1. Ru(0001), with a quarter layer of O in hcp hollows (2×2), Cl atom (bonded to Al; one of 2 alike) of intact adsorbed AlCl3, coverage 0.99 per nm²: r2SCAN+rVV10 Cl–Al bond length 2.09 Å, vertical distance above the highest heavy atom of the adsorbate-free surface 2.9 Å
2. Si(100)-(2×1), with one Cl on each dimer atom, Cl atom (in CH3AlCl; bonded to Al) of reacted AlMe2Cl (split into CH3AlCl2 (with Cl from the slab, with no bond to the surface) and CH3 (on Si)), coverage 0.85 per nm²: r2SCAN+rVV10 (remark: other products may be lower) Cl–Al bond length 2.09 Å, vertical distance above the highest heavy atom of the adsorbate-free surface 3.3 Å
3. Ir(111)-(2×2) with 0.25 ML of O in fcc sites, Cl atom (bonded to Al; one of 2 alike) of intact adsorbed AlCl3, surface coverage 0.98 nm⁻²: r2SCAN+rVV10 Cl–Al bond length 2.09 Å, vertical distance above the highest heavy atom of the adsorbate-free surface 2.7 Å
4. hydroxylated alpha-phase Al₂O₃ (0001) with 15.3 × 10¹⁴ bridging OH groups per cm², Cl atom (in AlClHO; bonded to Al; accepting an H bond from O) of the adsorbed product of the step O-AlCl2* + H2O → O-AlCl(OH)* + HCl (earlier: AlCl3 monomer binds at O-H and loses Cl as HCl), surface coverage 0.73 nm⁻²: r2SCAN+rVV10 (remark: the product may have lower forms) Cl–Al bond length 2.33 Å, H···A contact length of the accepted hydrogen bond (D = O) 2.17 Å, vertical distance above the highest heavy atom of the adsorbate-free surface 2.6 Å
5. bare RuAl(110), Cl atom (bonded to Al and 2 Ru of the surface) of reacted AlCl3 (split into AlCl2 (on Ru) and Cl (on Al and Ru)), coverage 1.00 per nm²: r2SCAN+rVV10 (remark: other products may be lower) distance from adsorbate Cl to the bonded surface Al atom 2.42 Å, shortest Cl–Ru_surf bond distance 2.47 Å, length of the longest bond from chlorine to surface ruthenium 2.49 Å, vertical distance above the highest heavy atom of the adsorbate-free surface 1.9 Å
6. AlN(0001) with 0.75 ML NH₂ and 0.25 ML NH₃ together capping every top Al atom, Cl atom (bonded to Al of the surface; accepting 4 H bonds from N) of reacted Si2Cl6 (split into Cl5H2NSi2 (with NH2 from the slab, with no bond to the surface) and Cl (on Al)), surface coverage 1.00 nm⁻²: r2SCAN+rVV10 (remark: the slab has an unscreened polarization field; other products may be lower) distance from adsorbate Cl to the bonded surface Al atom 2.23 Å, shortest accepted hydrogen-bond distance r(H···A) with N as donor 2.29 Å, vertical distance above the highest heavy atom of the adsorbate-free surface 0.3 Å
7. bare Rh(111), Cl atom (bonded to Al) of intact adsorbed AlMeCl2, coverage 1.01 per nm²: r2SCAN+rVV10 Cl–Al bond length 2.11 Å, vertical distance above the highest heavy atom of the adsorbate-free surface 3.7 Å
8. surface of dried amorphous SiO₂, with exposed Si atoms under strain and 1.4 free OH per square nanometre, Cl atom (in AlCl2; bonded to Al; accepting an H bond from O) of reacted AlCl3 (split into AlCl2 (on O) and Cl (on Si)), surface coverage 0.69 nm⁻²: r2SCAN+rVV10 (remark: one small patch, and a learned potential made the glass; the surface is metastable, as it has a lower form; other products may be lower) Cl–Al bond length 2.12 Å, H···A contact length of the accepted hydrogen bond (D = O) 2.21 Å, vertical distance above the highest heavy atom of the adsorbate-free surface 0.8 Å